HSE06@PBE predicts that Na₃AsSe₄ in #114 ((001)-plane biaxial strain: +2.25%) has a theoretical energy gap of 1.3 eV.
PBE gives TiLi in #129 a theoretical energy gap of 0.0 eV.
LDA gives Ni₃SeO₆ in #146 (remark: not the ground state) a theoretical energy gap of 0.0 eV.
r2SCAN gives SrVBi₂ in #139 ((001)-plane biaxial strain: -1.5%) a theoretical energy gap of 0.0 eV.